formula & case & functional & remark & length of the O atom's shortest bond, to Ga (charge state 0) [Å] \\
\hline
O at the site of a nitrogen dangling bond with three Ga neighbours, near the interface of an Al₂O₃ on GaN(0001) stack & 1.3 Å into the GaN from interface 2, the N face, (000-1), of GaN against Al2O3 & HSE06 & one site in one model & 1.902 \\